DFT results

Compound; Space group; System; Method; Result
Au2Cu2SbSn; No. 107; +1% equibiaxial strain in (001); MACE-MPA-0 (machine-learned potential); "strain-induced change in total energy 0.882 meV atom⁻¹; avg. in-plane stress (+ = tension) 0.731 GPa"
wurtzite GaP; P63mc; -0.75% biaxial strain in the (10-10) plane; optB88-vdW; "strain-induced change in total energy 1.396 meV atom⁻¹; avg. in-plane stress (+ = tension) -1.335 GPa"
BaLaNO; R3m; +1.5% biaxial strain in the (10-10) plane, other dimensions held; AM05; "strain-induced change in total energy 5.681 meV atom⁻¹; avg. in-plane stress (+ = tension) 2.990 GPa"
Ca2Ta2O7 (calcium pyrotantalate); No. 227; -4.5% strain along [111], no Poisson relaxation; PET-OMat-S (machine-learned potential); "strain-induced change in total energy 25.70 meV atom⁻¹; σ_uniaxial (tensile > 0) -14.20 GPa"
Hg5Se2Te3; No. 160; uniaxial strain ε = +1.5% along [1-100]; HSE; "strain-induced change in total energy 1.007 meV atom⁻¹; σ_uniaxial (tensile > 0) 0.668 GPa"
CsI2Li; No. 129; +3% strain along [001], no Poisson relaxation; GGA-PBEsol; "strain-induced change in total energy 2.429 meV atom⁻¹; σ_uniaxial (tensile > 0) 0.611 GPa"
Ge3Si; No. 51; +3% equibiaxial strain in (010); PET-MAD-S 1.6 (machine-learned potential); "strain-induced change in total energy 18.17 meV atom⁻¹; avg. in-plane stress (+ = tension) 4.199 GPa"
B2C8HgN8; No. 164; +1.5% equibiaxial strain in (0001); r2SCAN+D3(BJ); "strain-induced change in total energy 0.944 meV atom⁻¹; avg. in-plane stress (+ = tension) 0.619 GPa"